DFT results

amorphous In-Ga-Zn oxide (In:Ga:Zn = 2:3:1), Ga atom (with a share of the trapped electrons; neighbours O at 1.88, 1.88 and 1.91 Å; nearest metal In at 2.58 Å; 3.11 Å from the defect) at an O vacancy holding one H (charge -1; as H on metal; the missing O was bonded to 3 In; nearest metals In at 1.8 Å, In at 2.3 Å, In at 2.5 Å, Zn at 2.9 Å and Ga at 3.0 Å); r²SCAN (remark: not checked against measurements; a learned potential made the glass; metals trap two of the electrons, and in HSE06 such forms are almost never as stable as charge +1; without the cell's charged background, about 0.2 eV higher per unit of positive charge; with the core hole its sign may differ); initial-state Ga 1s core-level shift (CLS) from the mean Ga binding energy in the defect-free film 0.11 eV; ΔE_B(Ga 1s, initial state) with respect to the same site in the defect-free cell 0.25 eV
SiO₂ layer on the (1-100) surface of GaN, O atom (bonded to 2 Si at 1.66 to 1.85 Å and 1 Ga at 1.93 Å; 4.0 Å from the defect's centre; 0.5 Å into the amorphous SiO2 from the interface) at an O vacancy (charge +2; 1.4 Å into the amorphous SiO2 from the interface) in a stack; PBEsol ΔSCF on HSE06 geometries (remark: atoms' shifts narrowly missed their lab check; one small model of the interface); final-state term of ΔE_B(O 1s) relative to the same atom in the defect-free model -0.20 eV
initially bare NiSi(010), in the setting Pnma, whose b is the shortest axis, after adsorbing 3.5 N per nm², reaction 1/2 N2(g) → N(surface), 1.13 nm² cell; r2SCAN+rVV10 (remark: not checked against measurements; a rebuilt layer, which a real surface needn't reach; the starting surface has a lower form); mean differential reaction energy over the range from zero to this coverage -1.23 eV; average reaction energy from 0.9 per nm² to this coverage -1.25 eV
the reaction Rh(acac)(CO)2* + O* → Rh(acac)(CO)* + CO2* on Rh(100), acac: acetylacetonate; harmonic transition-state theory on RPBE//rev-vdW-DF2; lg(k_f/s⁻¹) at 200 °C, site-normalised, unit coverages -1.4; lg(k_f/s⁻¹) at 300 °C, site-normalised, unit coverages 1.3; lg(k_f/s⁻¹) at 400 °C, site-normalised, unit coverages 3.1; common logarithm of the rate constant of the back reaction in s⁻¹ per site, at 300 °C and unit coverages 7.0
amorphous In-Ga oxide (In:Ga = 3:1), O atom (bonded to 3 In and 1 Ga; 3.71 Å from the defect) at interstitial H (charge -1; as a hydroxyl; nearest metals In at 2.6 Å, In at 2.6 Å, In at 3.0 Å, In at 3.0 Å and Ga at 3.2 Å); HSE06 on r2SCAN geometries (remark: such values missed their lab check; a learned potential made the glass; it may ionize in a larger cell; metals trap two of the electrons, and in HSE06 such forms are almost never as stable as charge +1; includes a lasting rearrangement of the glass); C_Q (e²qQ/h) of ¹⁷O 1.50 MHz
Q³ α-cristobalite SiO₂(101) surface (4.9 SiOH nm⁻²), band of the skeletal bend at N bonded to two C, Hf and N (mixed with the skeletal bend at Hf bonded to two Cl, two N and two O; 2 modes per cell) at the reacting site after the step O-HfCl3* + Me2NNH2 → O-HfCl2(NHNMe2)* + HCl (earlier: HfCl4 binds at O-H and loses Cl as HCl), cell covering 1.6 square nanometres; GGA-PBEsol (remark: not checked against measurements; the product may have lower forms); IR intensity per cell with the field normal to the surface 15 km/mol
an extra F atom in amorphous Ta50C25N25, mean over cells, most stable site half filled in equilibrium with ideal F2 gas; RPBE on rescaled r2SCAN geometries (remark: not checked against measurements; a site's energy may be too low, if the glass itself settled; a most stable site has a host atom moved to another place, and a lower one may have been missed; the glass itself settled at a site, which makes this unsure; a learned potential made the glass); log10 gas pressure (bar, 25 °C) -99.8; log10 gas pressure (bar, 100 °C) -78.0; log10 gas pressure (bar, 400 °C) -39.5
a-SiC:H with 42 at.% H (modeled as Si₄₀C₄₄H₆₀), reaction Si-H + HBr → Si-Br + H2 of one molecule with one Si-H bond, at one 1.49 Å bond picked as typical, with the attacked Si bonded to 2 H and 2 C, and the leaving H to 1 Si, in the product; r2SCAN+rVV10 (remark: the glass is a bond-switching model); net Bader charge of the silicon atom under attack 2.69 e; atoms-in-molecules (AIM) net charge of the molecule's bromine -0.70 e
ZnO in the NaCl (B1) structure with 8.33% lanthanum on the metal sites and compensating metal vacancies on 4.17% of them, zero pressure, one Zn₄₂La₄O₄₈ SQS; GGA-PBEsol (remark: the same calculation in r2SCAN+rVV10 missed its lab check); energy relative to the wurtzite phase 174.3 meV per formula unit
Cu in Fm-3m, Ni-S pair (Ni on Cu's site and S on Cu's site), 108-site supercell; PBEsol on rescaled r2SCAN geometries (remark: the same calculation in r2SCAN missed its lab check on indium's pairs in Cu and Ag); binding energy of the lowest-energy configuration found (positive = attractive) 0.121 eV
borophosphosilicate glass (BPSG) with 3 B and 2 P atoms per 14 Si atoms (Si₂₈B₆P₄O₇₅ cell), reaction Si-O + H2S → Si-SH + H-O of one molecule with one Si-O bond, single 1.62 Å bond picked for low TS energy, attacked Si 4-fold coordinated by O, leaving O 2-fold coordinated by Si, bond angle at that O 144°; PBE0-D3(BJ) on r2SCAN+rVV10 geometries (remark: not checked against measurements; the glass is a bond-switching model); ΔE(free molecule + empty glass → pre-reaction complex) -0.33 eV
a single Ti adatom on Ag(111) under 3% of biaxial compression; RPBE (remark: the same calculation in r2SCAN+rVV10 missed its lab check on metal adatoms); adatom adsorption energy E_ads (gas-phase atom as zero, negative if bound) -2.055 eV
bare GaN(10-10) surface, ordered monolayer of the alcohol C4H10O (R-OH → RO* + H*, R = butyl, H* on a surface anion), 4.06 × 10¹⁴ molecules/cm², 2 per cell; rev-vdW-DF2 (remark: this kind of calculation missed its lab check); SAM thickness (uncoated surface's top atom to molecules' top atom, H atoms excluded) 4.7 Å
polar orthorhombic (Pca21) HfO2 with La on 6.25% of the cation sites and compensating vacancies on 1.56% of the O sites, (111) film at +3% biaxial strain, one quasi-random Hf30La2O63 cell, uniform polarization reversal through the tetragonal structure; GGA-PBEsol (remark: the same calculation in r2SCAN+rVV10 missed its lab check; probably an upper bound; the tetragonal structure is no minimum here, so the path may pass by others; real films switch at far lower fields); ideal coercive field from the steepest point of the switching energy profile, forward 27.5 MV/cm; intrinsic coercive field from the maximum slope of the switching path, backward 3.1 MV/cm
Ge(111) surface with each topmost Ge atom bonded to one H atom, etch step (*Ge)SiH(OH)2 + HCl(g) → *GeH + SiHCl(OH)2(g) (HCl breaking the last Si-Ge back bond), computational cell spanning 1.25 nm² in the surface plane; r2SCAN+rVV10; change in the slab's outward dipole per simulation cell on going from the unreacted surface to the saddle point -0.07 e Å; Hirshfeld charge on the reacting Ge atom at the transition state 0.05 e; Hirshfeld charge on the reacting Si atom at the transition state 0.42 e; Hirshfeld charge on the reacting Cl atom at the transition state -0.21 e; Hirshfeld charge on the reacting H atom at the transition state -0.02 e; Δμ per cell along the outward normal (final minus initial surface, any gaseous product removed) 0.23 e Å
SiMe2(NMe2)2 adsorbed on bare InP(110), coverage 0.68 × 10¹⁴ cm⁻², molecular state; rev-vdW-DF2//r2SCAN+rVV10 (remark: the same calculation in r2SCAN+rVV10 missed its lab check); E_slab+ads − E_slab − E_ads,free -1.01 eV
initially bare monoclinic HfO2(-111), then modified (added HBr: 6.9 per nm²), recoil ejection of HBr from the surface, kick along the outward normal to the group HBr as a whole, which has no covalent bonds to the surface and whose Br is outermost, 1.31 nm² cell at 0 K; r2SCAN+rVV10 on r2SCAN geometries (remark: not checked against measurements); single-point removal energy of neutral HBr with no geometry optimization 0.48 eV
anatase TiO2 in I41/amd, Al on Ti's site next to N on O's site, charge +1, spin 1/2, about Cs symmetry, nucleus: N with 1 O at 1.33 Å, 1 Al at 1.88 Å and 1 Ti at 1.95 Å, part of the defect and with the most spin; HSE; p-orbital spin population in the atom's PAW sphere 0.432 electrons
V_Si near the interface of SiO₂ on the polar faces of 4H-SiC, model 4, 1.3 Å deep in 4H-SiC from interface 2, SiO₂ on the (000-1) C face, 4-fold C-coordinated site; HSE (remark: one site in one model; one charge is only metastable; the defect moves or rebonds away from this site; this method missed its lab check; includes rebonding); vertical -3-to--2 level measured from the valence band maximum of 4H-SiC 2.47 eV; relaxation energy after the vertical transition from charge -3 to -2 1.78 eV; offset ΔQ of the potential energy minima in the configuration coordinate diagram, -2/-3 11.9 amu^½ Å
aqueous cleavage of the Si-O bond of Si(CH=CH2)(CH3)2-OSiH3 (a cluster model of a silylated oxide or low-k film) by HF2⁻, associative pathway, 3 additional explicit waters, etchant concentration 1 mol/L; LC-ωPBE-D3(BJ)/SMD//B3LYP-D4 (remark: this method missed its lab check); complexation free energy at 25 °C (reactant complex minus separated reactants) 29.9 kJ mol⁻¹; Gibbs activation energy ΔG‡ of TS1 measured from the separate reactants (2 H transfers with formation of the Si-F bond, 25 °C) 82.9 kJ mol⁻¹; free energy of the adduct intermediate relative to the isolated reactants at 25 °C 73.3 kJ mol⁻¹; relative Gibbs energy of TS2 (Si-O cleavage and H transfer, 25 °C, separated reactants = 0) 73.6 kJ mol⁻¹; ΔG_PC relative to isolated reactants (T = 25 °C) 30.9 kJ mol⁻¹
amorphous oxide with a metal composition of In:Ga:Zn = 3:1:1, O atom (bonded to 1 In and 2 Ga; 2.80 Å from the defect) at an O vacancy with one H 3.4 Å away (charge -1; as H on metal; the missing O was bonded to 2 In, 1 Ga and 1 Zn; the metals nearest to the vacant site are In at 1.9 Å, In at 1.9 Å, In at 2.5 Å, Zn at 2.5 Å and Ga at 3.3 Å); HSE06 on r2SCAN geometries (remark: such values missed their lab check; a learned potential made the glass; metals trap two of the electrons, and in HSE06 such forms are almost never as stable as charge +1); C_Q (e²qQ/h) of ¹⁷O 4.81 MHz
vacuum-separated ZrO₂ (101) slab containing 6 cation planes and constructed from the tetragonal structure (space group P42/nmc), planes indexed in a 3.6 Å × 3.6 Å × 5.2 Å cell, no surface passivation, 2 substitutional In (Zr site, top cation layer) and 1 vacant O site per 45 Å² cell; r2SCAN+rVV10 (remark: not checked against measurements; the k-mesh can miss a band edge); vacuum level on the side nearer the dopants minus the valence band edge energy 6.91 eV; ionisation potential of the surface furthest from the dopants 7.00 eV; electron affinity of the surface near the dopants 3.02 eV; EA (far face) 3.11 eV; calculated band gap (counting any surface states) 3.89 eV
zinc-blende ZnSe in F-43m, No. 216, missing Se atom, charge +2, atom: Se with 4 Zn at 2.37 to 2.49 Å, 4.0 Å from the defect; r²SCAN; ground-state partial charge on selenium from Bader analysis -0.79 e; Bader charge difference Δq of Se (defective minus pristine crystal) 0.01 e
wurtzite Al₀.₆₇Sc₀.₃₃N(0001) film sandwiched between two Pt(111) electrodes under short-circuit boundary conditions, 8 cation planes thick, ordered alloy with zigzag chains of the rarer cation, fcc Pt strained to fit the film, single domain, with 1/3 F added for each outermost cation at its top interface, polarized toward the top interface; TASK on r2SCAN+rVV10 geometries (remark: not checked against measurements); E_z in the film (+z along the out-of-plane polarization) -5.2 MV/cm